## PbAs<sub>2</sub>O<sub>6</sub> (P-31m), temperature: 300
r2SCAN results
lattice thermal conductivity along the most conductive direction at 300 K (BTE, r2SCAN): 10.52 W m⁻¹ K⁻¹
κ<sub>L</sub> (avg., isotopically pure, 300 K, r2SCAN-BTE): 8.25 W m⁻¹ K⁻¹
4ph scattering rate Γ<sub>4ph</sub> normalised by the total rate for heat-carrying modes at 300 K (BTE with r2SCAN force constants): 6.8 %
Λ at κ<sub>cum</sub>/κ<sub>L</sub> = 0.5 (r2SCAN phonon BTE, 300 K): 13.6 nm
lattice thermal conductivity κ<sub>a</sub> at 300 K from r2SCAN BTE calculations: 10.52 W m⁻¹ K⁻¹
κ<sub>L</sub> along b at 300 K (r2SCAN, phonon BTE): 10.52 W m⁻¹ K⁻¹